DFT results

Compound & Symmetry & Functional & Remark & Hole effective mass (harmonic mean over directions) [mₑ] \\
\hline
Ag2SiS3 & P2_1/c, monoclinic & DFT-PBEsol & - & 1.619 \\
SnMg2S4 & Cmc2_1, orthorhombic & DFT (LDA) & doubtful & 0.842 \\